Simulation summary

the reaction Si2H6* → SiH3SiH2* + H* on Si-terminated NbSi2(10-12) precovered with 5.2 I per nm², 1.53 nm² cell | harmonic transition-state theory on optB88-vdW//rev-vdW-DF2 (remark: the same calculation in rev-vdW-DF2 missed its lab check on clean surfaces' barriers; the layer rearranges into a higher form than its reference, and a lower one may exist; no saddle, as the path falls straight to the products) | log10 of the reverse rate constant in s⁻¹ at 300 °C, per site at unit coverages 6.3
reaction Hf(NH2)Cp2Cl2* → HfCp2Cl2* + NH2* on Hf/N-terminated HfN(100) | harmonic transition-state theory on RPBE//rev-vdW-DF2 | log10 of the reverse rate constant in s⁻¹ at 300 °C, per site at unit coverages 4.1